Q: What does DFT-PBEsol give for ZrNb3C2N2 (Pmmm, no. 47)?
A: The compression modulus is 309 GPa.

Q: What does DFT-PBEsol give for Si (Ia-3) (at 6 GPa)?
A: The compression modulus is 116 GPa.
Experiment gives Si (Si-III (bc8), Ia-3) a bulk modulus of 117 GPa (pressure derivative fixed at 5, compression).